First-principles data

a-InGaZnO₄ (low density, 4.75 g/cc), O atom (bonded to 2 In and 1 Zn at 1.93 to 2.06 Å), melt-quench model no. 4, without defects | r2SCAN (remark: such values missed their lab check; a learned potential made the glass) | quadrupole coupling C_Q of ¹⁷O: 5.65 MHz | field-gradient asymmetry η: 0.46